Calculated properties

With HSE06, we obtain for As4 Ca3 Ir2 (#12) a theoretical band gap with SOC of 0.00 eV.